First-principles data

Compound & Case & Theory & Remark & Distance from the attacked P to the leaving O [Å] & Distance from the attacked P to the molecule's O [Å] & Distance from the molecule's O to the transferred H [Å] & Distance from the leaving O to the transferred H [Å] \\
\hline
Si$_{32}$P$_{4}$O$_{74}$ supercell representing PSG with Si/P = 8 & reaction P-O + H2O → P-OH + H-O of one molecule with one P-O bond, at one 1.56 Å bond picked for a low transition state, with the attacked P bonded to 4 O, and the leaving O to 1 P and 1 Si at an angle of 153° to the bond, with the molecule beside it, before it reacts & r2SCAN+rVV10 & the glass is a bond-switching model & 1.55 & 3.23 & 0.98 & 4.02 \\